Relaxed structures from a DFT study of these cases:
- an O vacancy with 2 N in place of 2 O beside it near the interface of monoclinic HfO2(001) on amorphous SiO2
- an O vacancy near the interface of monoclinic HfO2(001) on amorphous SiO2

They can include metastable forms and reference structures, such as a clean host or a free molecule. Learned potentials proposed many of the starting structures, and made any amorphous part.

A periodic cell (Hf50N2O175Si39, charge +4), relaxed in r2SCAN:
266
Lattice="11.4649 0 0 0.1224 11.5557 0 0 0 26.6217" pbc="T T T"
O 0.543 4.061 0.045
O 10.508 1.821 0.109
O 2.914 8.614 0.07
O 7.972 8.828 0.104
O 3.468 11.311 0.086
O 1.19 6.725 0.196
O 6.211 4.13 0.341
O 2.828 2.284 0.51
O 9.672 5.295 0.516
O 0.632 9.306 0.485
O 7.481 0.261 0.626
Hf 5.718 11.387 0.643
O 5.503 7.006 0.74
Hf 3.593 6.766 0.927
Hf 10.043 9.001 0.945
Hf 0.817 2.229 1.19
Hf 4.761 3.158 1.348
Hf 7.826 4.473 1.256
Hf 9.165 0.763 1.384
Hf 0.168 5.574 1.543
Hf 2.447 10.084 1.508
Hf 6.875 7.977 1.647
O 1.232 0.302 1.776
O 3.686 4.885 1.775
O 8.371 2.674 1.865
O 5.921 9.724 1.909
O 10.685 7.346 2.019
O 5.53 1.454 2.389
O 10.182 10.684 2.417
O 0.96 3.773 2.532
O 7.803 6.162 2.474
O 3.342 8.361 2.562
O 10.868 1.744 2.744
O 8.663 8.662 2.73
O 1.73 6.267 2.806
O 3.903 10.959 2.783
O 6.375 4.013 2.881
O 3.569 2.819 3.217
O 10.347 5.088 3.221
O 8.175 0.527 3.294
O 1.282 9.716 3.251
O 5.928 7.556 3.488
Hf 2.688 4.602 3.641
Hf 0.388 11.54 3.613
Hf 7.213 2.271 3.687
Hf 9.549 6.954 3.685
Hf 4.9 9.337 3.714
Hf 4.052 1.042 4
Hf 10.909 3.344 4.117
Hf 1.83 7.928 4.076
Hf 8.734 10.285 4.074
Hf 6.385 5.686 4.155
O 2.007 0.759 4.423
O 4.385 5.354 4.503
O 6.727 9.991 4.503
O 8.919 2.982 4.592
O 11.291 7.532 4.582
O 5.931 1.291 5.088
O 1.353 3.62 5.093
O 8.274 5.903 5.142
O 10.603 10.525 5.057
O 3.704 8.219 5.152
O 11.203 1.444 5.337
O 2.119 6.069 5.406
O 9.006 8.371 5.39
O 4.447 10.699 5.368
O 6.678 3.764 5.498
O 3.671 2.075 5.908
O 1.436 9.003 5.897
O 10.561 4.411 5.955
O 8.353 11.322 5.958
O 6.011 6.621 6.053
Hf 1.668 1.737 6.211
Hf 3.998 6.359 6.32
Hf 10.927 8.646 6.288
Hf 6.369 10.932 6.285
Hf 8.569 4.045 6.37
Hf 9.985 0.408 6.694
Hf 5.388 2.709 6.726
Hf 0.84 5.08 6.715
Hf 3.183 9.639 6.692
Hf 7.754 7.336 6.759
O 2.261 11.463 7.074
O 4.487 4.535 7.172
O 6.801 9.119 7.172
O 9.122 2.267 7.303
O 11.415 6.885 7.266
O 10.969 10.29 7.643
O 1.727 3.387 7.698
O 6.347 1.04 7.754
O 8.638 5.672 7.804
O 4.063 7.973 7.761
O 0.191 1.297 7.914
O 2.523 5.943 8.034
O 9.406 8.192 8.044
O 4.876 10.522 7.985
O 7.128 3.595 8.189
O 2.065 9.284 8.495
O 8.895 0.052 8.59
O 4.337 2.38 8.591
O 11.172 4.709 8.604
O 6.696 7.007 8.704
Hf 1.216 11.092 8.807
Hf 3.458 4.246 8.916
Hf 7.992 1.829 8.967
Hf 10.326 6.549 9.007
Hf 5.673 8.773 8.959
Hf 0.302 2.914 9.226
Hf 4.874 0.555 9.298
Hf 9.374 9.765 9.347
Hf 2.583 7.548 9.41
Hf 7.177 5.242 9.467
O 2.892 0.172 9.75
O 7.379 9.504 9.821
O 5.195 4.83 9.935
O 0.574 7.212 9.987
O 9.776 2.135 10.163
O 2.127 3.221 10.236
O 11.239 10.236 10.181
O 6.701 0.811 10.416
O 0.69 1.074 10.388
O 9.09 5.412 10.404
O 4.458 7.642 10.353
O 2.894 5.614 10.589
O 5.071 10.156 10.67
O 9.749 8.046 10.774
O 7.511 3.277 10.903
O 2.138 9.037 11.09
O 4.503 1.595 11.155
O 11.406 3.911 11.154
O 8.957 10.9 11.235
Hf 10.506 0.357 11.311
Hf 2.527 1.486 11.266
Hf 9.453 3.788 11.507
O 6.797 6.182 11.507
Hf 4.781 5.983 11.574
Hf 7.045 10.41 11.631
Hf 0.164 8.359 11.668
Hf 6.257 2.129 12.006
Hf 1.642 4.702 12.013
Hf 3.637 9.733 12.124
O 1.494 6.937 12.457
Hf 8.378 7.089 12.499
O 5.229 3.878 12.634
O 7.535 8.816 12.573
O 2.391 11.519 12.605
O 11.39 10.431 12.675
O 2.679 3.017 12.777
O 3.937 7.96 13.035
O 5.483 10.875 13.048
O 10.454 7.043 13.138
O 7.609 1.047 13.192
N 11.23 1.091 13.224
O 9.363 4.76 13.207
O 3.383 5.542 13.209
N 10.085 1.592 13.294
Si 4.077 3.231 13.624
O 0.507 4.829 13.594
Si 2.704 6.994 13.56
Si 1.124 11.079 13.634
O 4.835 1.723 13.739
O 1.831 9.513 13.848
Si 10.604 5.574 13.973
Si 5.044 0.194 14.383
Si 8.723 0.982 14.437
O 7.957 6.793 14.393
O 9.533 11.146 14.871
O 2.066 7.315 15.024
O 3.86 11.045 14.962
O 1.256 0.117 15.139
O 3.788 3.637 15.107
Si 1.44 8.795 15.312
O 11.314 9.079 15.388
O 6.137 0.354 15.526
O 10.481 5.469 15.557
O 8.182 1.841 15.69
O 8.752 8.89 15.737
Si 8.002 7.461 15.871
Si 9.968 9.896 15.885
Si 2.643 11.127 16.046
O 6.531 7.743 16.428
Si 6.768 1.519 16.499
O 5.846 2.845 16.536
O 2.232 9.607 16.461
Si 4.459 3.711 16.587
O 4.662 5.281 16.829
O 8.752 6.589 17.012
Si 10.159 5.812 17.12
O 2.995 0.504 17.217
O 10.23 10.465 17.351
O 3.374 3.081 17.582
O 11.374 6.761 17.639
O 4.361 7.838 17.675
Si 5.905 8.354 17.789
O 6.231 9.935 17.798
O 6.962 0.863 17.941
O 2.42 6.062 17.97
Si 4.006 6.27 17.954
O 10.05 4.565 18.158
Si 2.908 1.716 18.305
O 1.382 1.782 18.761
Si 1.067 6.45 18.755
Si 6.932 11.018 18.795
Si 10.035 10.611 18.973
O 6.487 7.757 19.184
O 4.728 5.806 19.32
O 8.434 10.611 19.251
O 10.649 0.414 19.415
O 3.967 1.422 19.448
O 1.343 7.759 19.628
Si 10.661 4.382 19.689
O 0.581 5.223 19.681
O 10.756 9.394 19.754
Si 0.278 1.492 19.917
O 5.916 11.171 20.036
O 10.931 2.86 20.107
Si 5.988 6.495 20.072
O 7.226 5.487 20.258
O 1.775 10.183 20.448
Si 0.695 8.965 20.46
Si 4.76 0.702 20.655
O 9.68 4.961 20.823
O 1.075 1.011 21.256
O 5.73 1.783 21.338
Si 8.215 5.04 21.464
O 5.414 6.88 21.542
O 3.598 0.059 21.602
Si 2.127 11.267 21.618
O 7.685 3.592 22.029
O 5.169 4.231 21.979
O 0.461 8.527 22.006
Si 6.186 3.004 22.272
Si 5 5.724 22.595
O 8.218 6.181 22.638
O 1.665 10.607 23.045
O 3.51 5.828 23.145
Si 0.714 9.311 23.398
O 6.036 2.406 23.789
O 5.971 5.825 23.891
Si 7.377 6.581 23.973
O 10.755 9.748 24.006
O 10.152 0.665 24.327
O 7.128 8.149 24.25
O 11.193 2.973 24.413
O 1.744 4.558 24.372
O 8.27 10.423 24.518
O 3.543 1.397 24.57
Si 3.234 5.107 24.569
O 1.348 8.365 24.558
O 10.762 5.51 24.746
Si 4.838 2.382 24.848
Si 9.805 10.748 24.81
O 4.197 3.851 24.954
Si 0.34 4.327 25.045
Si 11.094 1.597 25.196
O 8.172 6.006 25.276
Si 7.287 9.386 25.281
O 1.142 1.094 25.692
O 3.448 6.14 25.742
Si 9.707 6.199 25.746
O 5.95 10.155 25.734
Si 2.783 1.082 25.96
O 10.166 7.704 26.017
Si 1.411 8.197 26.154
O 5.264 1.794 26.335
O 9.98 10.763 26.441

A periodic cell (Hf50N2O175Si39, charge +4), relaxed in r2SCAN:
266
Lattice="11.4649 0 0 0.1224 11.5557 0 0 0 26.6217" pbc="T T T"
O 0.558 4.057 -0.001
O 10.494 1.824 0.055
O 2.916 8.623 0.082
O 7.957 8.824 0.074
O 3.452 11.297 0.06
O 1.227 6.7 0.221
O 6.117 4.13 0.261
O 2.788 2.266 0.475
O 9.662 5.255 0.519
O 0.607 9.278 0.497
O 7.455 0.244 0.575
Hf 5.691 11.371 0.57
O 5.514 6.96 0.702
Hf 3.599 6.75 0.861
Hf 10.01 8.989 0.923
Hf 0.785 2.212 1.157
Hf 7.74 4.481 1.168
Hf 9.132 0.767 1.336
Hf 4.697 3.159 1.317
Hf 0.134 5.55 1.527
Hf 2.412 10.08 1.507
Hf 6.835 7.99 1.617
O 3.594 4.886 1.725
O 1.187 0.29 1.752
O 8.294 2.677 1.774
O 5.827 9.711 1.841
O 10.641 7.332 1.988
O 5.463 1.438 2.339
O 7.752 6.148 2.423
O 10.13 10.675 2.383
O 0.901 3.747 2.502
O 3.28 8.321 2.547
O 10.809 1.726 2.709
O 8.615 8.655 2.692
O 6.29 4.015 2.783
O 1.63 6.238 2.838
O 3.831 10.941 2.776
O 8.128 0.533 3.239
O 3.511 2.82 3.187
O 10.311 5.085 3.206
O 1.234 9.71 3.248
O 5.887 7.562 3.454
Hf 7.128 2.264 3.598
Hf 2.611 4.594 3.628
Hf 9.489 6.937 3.644
Hf 0.327 11.525 3.593
Hf 4.824 9.319 3.684
Hf 3.969 1.036 3.964
Hf 8.669 10.287 4.031
Hf 10.844 3.33 4.083
Hf 6.312 5.672 4.092
Hf 1.758 7.906 4.063
O 1.926 0.763 4.396
O 4.309 5.374 4.442
O 6.649 10.016 4.425
O 8.839 2.995 4.493
O 11.21 7.529 4.559
O 5.851 1.291 5.017
O 10.535 10.52 5.033
O 1.284 3.607 5.074
O 8.198 5.902 5.088
O 3.627 8.219 5.125
O 11.133 1.445 5.342
O 4.358 10.69 5.337
O 6.577 3.765 5.361
O 2.042 6.05 5.407
O 8.924 8.368 5.354
O 3.581 2.039 5.872
O 10.472 4.385 5.916
O 1.35 8.959 5.904
O 8.271 11.304 5.899
O 5.938 6.583 6.011
Hf 1.59 1.718 6.212
Hf 6.276 10.948 6.216
Hf 8.469 4.035 6.266
Hf 3.92 6.342 6.289
Hf 10.839 8.607 6.27
Hf 5.302 2.733 6.642
Hf 9.888 0.4 6.656
Hf 0.749 5.029 6.703
Hf 7.667 7.337 6.706
Hf 3.091 9.632 6.67
O 2.111 11.43 7.045
O 4.34 4.513 7.11
O 6.678 9.113 7.075
O 8.979 2.235 7.156
O 11.304 6.837 7.239
O 10.855 10.267 7.635
O 6.211 1.041 7.659
O 1.62 3.338 7.697
O 8.533 5.651 7.747
O 3.964 7.942 7.72
O 4.759 10.519 7.941
O 0.072 1.259 8.009
O 6.988 3.612 7.985
O 2.405 5.888 8.024
O 9.326 8.179 8.02
O 8.776 0.057 8.512
O 4.251 2.408 8.512
O 1.982 9.28 8.504
O 11.064 4.639 8.578
O 6.611 7.035 8.65
Hf 7.866 1.852 8.843
Hf 1.093 11.089 8.828
Hf 3.315 4.194 8.898
Hf 5.609 8.791 8.869
Hf 10.188 6.467 8.972
Hf 4.742 0.594 9.224
Hf 0.158 2.872 9.309
Hf 7.054 5.202 9.336
Hf 2.419 7.495 9.336
Hf 9.361 9.809 9.254
O 2.727 0.237 9.666
O 7.364 9.512 9.692
O 5.053 4.968 9.8
O 9.602 2.37 9.93
O 0.455 6.987 9.942
O 11.213 10.08 10.158
O 6.607 0.853 10.29
O 1.981 3.179 10.272
O 4.291 7.797 10.319
O 8.91 5.351 10.386
O 7.255 3.354 10.578
O 2.789 5.621 10.648
O 5.073 10.244 10.598
O 0.488 0.98 10.722
O 9.585 7.897 10.79
O 4.351 1.68 11.016
O 1.912 8.762 11.085
O 11.202 3.921 11.224
O 8.946 11.026 11.192
Hf 2.438 1.299 11.416
Hf 9.187 3.649 11.377
Hf 4.684 6.009 11.53
O 6.686 6.266 11.487
Hf 7.039 10.482 11.451
Hf 11.478 8.004 11.721
Hf 3.566 9.474 11.761
Hf 10.792 11.272 11.762
Hf 6.072 2.211 11.854
Hf 1.507 4.59 11.96
O 5.115 4.066 12.428
Hf 8.236 7.19 12.394
O 2.817 11.182 12.405
O 7.359 8.908 12.533
O 1.382 6.801 12.738
O 10.961 9.601 12.74
O 2.627 3.01 12.767
O 6.009 0.124 12.882
O 7.909 2.29 12.905
O 3.892 7.812 12.928
O 10.253 6.373 12.965
O 3.359 5.415 13.306
N 10.221 1.362 13.47
O 9.543 3.906 13.543
Si 3.974 3.581 13.566
N 11.192 0.635 13.719
O 4.882 2.091 13.668
O 0.609 4.542 13.723
Si 2.719 6.909 13.656
Si 10.636 5.145 14.022
Si 8.911 2.497 14.162
Si 5.322 0.629 14.273
O 8.031 6.795 14.343
O 1.359 9.929 14.507
O 4.226 11.342 14.868
O 3.802 3.717 15.138
O 2.415 7.529 15.111
Si 0.625 11.283 15.059
O 6.444 0.806 15.385
O 10.391 5.058 15.587
O 9.455 8.589 15.607
O 1.694 0.583 15.702
O 8.369 2.424 15.658
Si 1.832 8.918 15.729
Si 8.308 7.424 15.82
O 10.763 10.903 15.864
Si 3.227 11.382 16.161
O 6.941 7.983 16.433
Si 6.971 1.894 16.462
Si 10.485 9.411 16.53
O 2.908 9.832 16.53
O 5.967 3.158 16.573
Si 4.507 3.917 16.578
O 0.494 8.713 16.586
O 4.596 5.514 16.724
O 8.88 6.443 16.99
Si 10.21 5.539 17.136
O 3.719 0.694 17.349
O 0.106 6.322 17.475
O 3.496 3.288 17.656
O 4.709 8 17.689
O 7.195 1.109 17.837
Si 6.266 8.499 17.812
O 6.604 10.081 17.795
Si 4.203 6.479 17.982
O 9.895 9.653 17.977
O 10.033 4.401 18.273
O 2.618 6.434 18.254
Si 3.149 1.875 18.357
O 1.572 1.656 18.567
Si 1.089 6.38 18.768
Si 7.061 11.306 18.761
O 10.861 0.283 19.073
O 5.067 5.857 19.191
O 6.795 7.841 19.209
Si 9.981 10.589 19.308
O 0.743 7.722 19.565
O 8.451 11.051 19.556
Si 0.449 1.344 19.712
O 3.945 1.813 19.732
Si 10.79 4.234 19.74
O 0.721 5.075 19.656
O 5.825 11.417 19.773
O 11.103 2.691 20.024
Si 6.264 6.543 20.044
O 7.488 5.527 20.281
O 10.627 9.668 20.46
O 1.847 9.909 20.474
Si 0.583 8.886 20.638
Si 4.769 0.803 20.687
O 9.869 4.779 20.947
O 1.172 0.81 21.062
O 5.83 1.676 21.513
Si 8.382 4.984 21.527
O 5.565 6.855 21.483
Si 2.204 11.096 21.542
O 3.783 11.495 21.513
O 5.258 4.198 21.889
O 7.765 3.56 22.06
O 0.584 8.318 22.147
Si 6.261 2.996 22.32
Si 5.079 5.692 22.506
O 8.35 6.118 22.71
O 3.578 5.813 23.032
O 1.716 10.536 23.006
Si 0.775 9.255 23.445
O 6.02 5.761 23.826
O 6.07 2.506 23.865
Si 7.411 6.531 23.98
O 10.817 9.745 24.008
O 7.148 8.102 24.227
O 10.145 0.66 24.287
O 1.704 4.714 24.296
O 11.276 2.951 24.357
O 3.54 1.395 24.537
Si 3.229 5.165 24.481
O 8.302 10.374 24.462
O 1.392 8.334 24.61
O 10.695 5.456 24.727
Si 4.808 2.417 24.843
Si 9.825 10.734 24.777
O 4.105 3.86 24.904
Si 0.347 4.335 25.003
Si 11.103 1.586 25.15
Si 7.298 9.363 25.234
O 8.127 5.967 25.34
O 3.482 6.212 25.639
O 1.13 1.042 25.654
O 5.956 10.145 25.657
Si 9.685 6.161 25.757
Si 2.769 1.063 25.924
O 10.152 7.667 26.003
Si 1.416 8.178 26.195
O 5.215 1.795 26.319
O 9.975 10.755 26.41

A periodic cell (Hf50N2O175Si39, charge +4), relaxed in r2SCAN:
266
Lattice="11.4649 0 0 0.1224 11.5557 0 0 0 26.6217" pbc="T T T"
O 0.54 4.063 0.042
O 10.497 1.827 0.105
O 2.913 8.619 0.084
O 7.971 8.835 0.114
O 3.453 11.304 0.083
O 1.199 6.721 0.206
O 6.182 4.13 0.314
O 2.813 2.278 0.51
O 9.681 5.292 0.539
O 0.626 9.304 0.496
O 7.473 0.253 0.643
Hf 5.705 11.386 0.642
O 5.511 6.998 0.75
Hf 3.598 6.77 0.918
Hf 10.036 9.006 0.953
Hf 0.806 2.231 1.188
Hf 7.797 4.488 1.228
Hf 4.744 3.167 1.343
Hf 9.158 0.77 1.388
Hf 0.167 5.574 1.549
Hf 2.435 10.09 1.517
Hf 6.873 7.987 1.655
O 1.217 0.303 1.779
O 8.348 2.685 1.837
O 3.66 4.893 1.764
O 5.9 9.723 1.901
O 10.685 7.356 2.021
O 5.521 1.463 2.382
O 10.178 10.69 2.434
O 0.955 3.776 2.528
O 7.798 6.168 2.467
O 3.334 8.364 2.575
O 10.856 1.75 2.743
O 8.659 8.675 2.738
O 6.354 4.034 2.847
O 1.713 6.276 2.822
O 3.895 10.973 2.766
O 3.567 2.837 3.218
O 10.357 5.105 3.23
O 8.184 0.547 3.31
O 1.28 9.728 3.271
O 5.931 7.577 3.497
Hf 2.678 4.616 3.645
Hf 0.38 11.55 3.623
Hf 7.201 2.29 3.658
Hf 9.55 6.964 3.684
Hf 4.885 9.349 3.709
Hf 4.037 1.052 3.988
Hf 10.905 3.353 4.112
Hf 6.378 5.697 4.143
Hf 1.82 7.933 4.092
Hf 8.737 10.297 4.09
O 1.992 0.782 4.414
O 4.378 5.382 4.494
O 6.722 10.027 4.479
O 8.906 3.017 4.553
O 11.279 7.549 4.593
O 5.924 1.307 5.062
O 1.346 3.633 5.085
O 8.268 5.922 5.129
O 10.611 10.535 5.099
O 3.7 8.24 5.172
O 11.189 1.456 5.349
O 4.419 10.718 5.34
O 6.663 3.789 5.444
O 2.118 6.085 5.407
O 9.002 8.387 5.394
O 3.66 2.072 5.899
O 10.548 4.419 5.942
O 1.426 8.992 5.925
O 8.358 11.311 5.996
O 6.013 6.633 6.055
Hf 1.657 1.739 6.22
Hf 6.351 10.975 6.247
Hf 8.555 4.064 6.331
Hf 3.996 6.386 6.318
Hf 10.918 8.652 6.311
Hf 9.99 0.416 6.725
Hf 5.376 2.748 6.685
Hf 0.827 5.092 6.703
Hf 7.758 7.353 6.747
Hf 3.165 9.665 6.706
O 6.794 9.141 7.132
O 2.192 11.447 7.062
O 9.082 2.258 7.232
O 4.474 4.566 7.153
O 11.4 6.894 7.262
O 6.335 1.073 7.699
O 1.718 3.404 7.678
O 10.96 10.279 7.738
O 8.633 5.695 7.774
O 4.075 7.98 7.81
O 0.182 1.307 7.932
O 4.864 10.552 7.906
O 2.509 5.957 8.031
O 7.115 3.64 8.117
O 9.404 8.223 8.068
O 4.341 2.433 8.531
O 2.058 9.298 8.531
O 11.153 4.724 8.562
O 8.983 0.115 8.699
O 6.708 7.047 8.721
Hf 7.969 1.881 8.913
Hf 3.442 4.26 8.902
Hf 5.76 8.838 8.9
Hf 1.173 11.105 8.867
Hf 10.275 6.533 8.994
Hf 4.824 0.592 9.213
Hf 0.282 2.949 9.217
Hf 2.6 7.552 9.4
Hf 9.468 9.784 9.419
Hf 7.182 5.25 9.454
O 2.832 0.262 9.637
O 7.458 9.603 9.777
O 5.186 4.849 9.936
O 0.572 7.138 9.995
O 9.753 2.276 10.054
O 2.108 3.243 10.215
O 6.673 0.868 10.315
O 0.604 1.125 10.444
O 9.043 5.464 10.372
O 11.303 10.198 10.42
O 4.485 7.786 10.473
O 5.165 10.256 10.497
O 2.927 5.655 10.597
O 7.473 3.346 10.808
O 9.741 8.034 10.785
O 4.431 1.672 11.027
O 11.362 3.966 11.115
O 2.169 8.909 11.109
Hf 2.442 1.476 11.284
Hf 10.302 0.665 11.374
O 9.008 10.888 11.365
O 6.778 6.167 11.546
Hf 9.422 3.797 11.591
Hf 4.794 5.92 11.633
Hf 0.202 8.271 11.613
Hf 7.043 10.49 11.613
Hf 6.131 2.21 11.824
Hf 3.924 9.376 11.865
Hf 1.59 4.721 11.978
O 2.728 11.142 12.295
O 7.381 8.799 12.431
O 1.529 6.886 12.481
Hf 8.393 7.119 12.455
O 5.193 3.905 12.63
O 2.628 3.058 12.718
N 9.516 2.034 12.831
O 0.072 0.157 12.876
O 7.172 0.846 13.027
O 5.304 10.682 13.007
N 1.929 0.349 13.084
O 9.271 5.035 13.139
O 4.002 7.79 13.099
O 10.513 7.174 13.162
O 3.352 5.425 13.252
O 0.415 4.845 13.542
O 4.712 1.675 13.588
Si 4.005 3.232 13.585
Si 2.72 6.889 13.594
Si 8.421 1.452 13.884
Si 10.573 5.673 13.968
O 1.12 9.532 13.997
Si 4.893 0.139 14.259
Si 0.472 11.054 14.327
O 8.045 6.979 14.388
O 10.389 10.81 14.845
O 3.659 11.167 14.907
O 2.092 7.28 15.021
O 3.769 3.55 15.094
O 5.981 0.248 15.422
O 8.074 1.709 15.41
Si 1.338 8.656 15.43
O 1.099 0.167 15.6
O 10.457 5.47 15.55
O 8.688 9.089 15.8
Si 8.057 7.583 15.885
O 11.29 8.594 15.957
Si 10.118 9.736 16.08
Si 2.626 11.09 16.159
Si 6.705 1.361 16.355
O 6.565 7.69 16.443
O 2.302 9.514 16.398
O 5.839 2.719 16.468
Si 4.447 3.583 16.567
O 4.675 5.142 16.851
O 8.888 6.761 17.015
Si 10.205 5.833 17.131
O 3.134 0.29 17.398
O 3.348 2.921 17.52
O 10.237 10.481 17.476
O 11.498 6.639 17.663
O 4.401 7.713 17.7
O 7.052 0.73 17.773
Si 5.927 8.275 17.808
O 6.22 9.859 17.81
Si 4.074 6.144 17.995
O 2.495 5.939 18.086
O 10.014 4.609 18.198
Si 2.916 1.605 18.349
O 1.365 1.624 18.736
Si 1.132 6.367 18.825
Si 6.939 10.97 18.753
Si 10.013 10.563 19.088
O 6.536 7.698 19.198
O 4.845 5.687 19.332
O 8.403 10.563 19.317
O 10.615 0.348 19.587
O 3.934 1.527 19.566
Si 10.666 4.354 19.709
O 1.367 7.709 19.667
O 0.603 5.163 19.75
O 10.738 9.315 19.819
Si 0.286 1.437 19.942
O 5.892 11.225 19.945
O 10.947 2.816 20.052
Si 6.061 6.435 20.096
O 7.311 5.455 20.311
Si 0.703 8.912 20.494
O 1.757 10.154 20.467
Si 4.766 0.706 20.679
O 9.733 4.892 20.904
O 1.126 1.007 21.275
O 5.769 1.726 21.407
Si 8.268 4.996 21.535
O 5.451 6.838 21.546
Si 2.145 11.238 21.629
O 3.747 11.549 21.603
O 5.201 4.195 21.992
O 0.484 8.484 22.043
O 7.717 3.553 22.089
Si 6.214 2.971 22.314
Si 5.021 5.689 22.6
O 8.253 6.138 22.708
O 3.523 5.805 23.128
O 1.679 10.587 23.059
Si 0.725 9.297 23.418
O 6.045 2.405 23.837
O 5.973 5.799 23.909
Si 7.375 6.557 24.015
O 10.768 9.749 24.019
O 10.141 0.666 24.328
O 7.129 8.129 24.272
O 11.201 2.971 24.407
O 1.724 4.604 24.368
O 8.276 10.408 24.517
O 3.533 1.392 24.571
Si 3.226 5.116 24.563
O 1.353 8.353 24.578
O 10.729 5.499 24.753
Si 9.807 10.745 24.815
Si 4.822 2.381 24.863
O 4.164 3.844 24.96
Si 0.329 4.333 25.044
Si 11.086 1.598 25.194
O 8.147 5.995 25.344
Si 7.287 9.381 25.286
O 1.129 1.086 25.692
O 3.461 6.159 25.726
O 5.951 10.156 25.731
Si 9.698 6.195 25.772
Si 2.769 1.075 25.96
O 10.158 7.701 26.028
Si 1.411 8.195 26.172
O 5.242 1.789 26.348
O 9.978 10.767 26.448
